Computed values

| compound | space group | case | theory | e²Qq/h of ¹¹⁵In [MHz] | integrated spin magnetization in the atom's Voronoi volume [electrons] |
|---|---|---|---|---|---|
| bixbyite In2O3 | Ia-3 | Ag on In's site, charge +1, spin 1/2, on the In site with 6 O at a mean 2.18 Å, about Ci symmetry, nucleus: In with 6 O at 2.13 to 2.28 Å, 3.37 Å from the atom with the most spin, mean of 2 alike | DD-PBE0 on HSE06 geometries | 173 | -0.003 |